* intermetallic Re3Co5 (space group Pmm2), lattice fixed to that of Re3Ru5: DFT (PBEsol) mean density of states in a window of roughly ±0.2 eV centred on EF 1.120 states/eV per atom, spin polarization near EF -33.26 %, largest on-site spin moment 1.561 Bohr magnetons
* hafnium vanadium tungsten silicide (Hf2VWSi4) (space group Pmmm): r2SCAN meta-GGA mean density of states in a window of roughly ±0.2 eV centred on EF 0.644 states/eV per atom